- infinite-layer SrCuO2 in P4/mmm, ε_[001] = -0.75%, uniaxial: DFT (r2SCAN) density of states within about 0.2 eV of the Fermi level 0.175 states/eV per atom, mean Fermi velocity 6.883 10⁵ m/s, energy relative to the unstrained cell 0.394 meV/atom, uniaxial stress, positive in tension -1.268 GPa